DFT results

- Ti2PdZn in P4/mmm, +2% biaxial strain in the (001) plane, other dimensions held: MACE-MPA-0 (machine-learned potential) (remark: without LO-TO splitting) maximum zone-center phonon frequency (no LO-TO splitting) 189 cm^-1
- Mg3Cd in Pm-3m, +0.8% uniaxial strain along [001]: DFT-PBEsol density 3.594 g/cc, mean distance to the closest neighbouring atom 3.106 Å, shortest Mg–neighbor distance in the first coordination shell 3.106 Å, maximum first-shell bond length around magnesium 3.122 Å, average lateral strain -0.252 %